Calculated properties

compound	symmetry	system	theory	DOS within ~0.2 eV of E_F [states/eV per atom]
Zr₂Si	I4/mcm	+4.5% biaxial strain in the (001) plane	PW91	0.462
Ir₃Ni₂Ge₂Si₃	Cmmm	-	DFT-LDA	0.342
ordered Si₀.₅Sn₀.₅	P3m1	at 4 GPa	GGA-PBE	0.146
WNb3	P4/mmm	+1.6% biaxial strain in the (100) plane, other dimensions held	GGA-PBE	1.130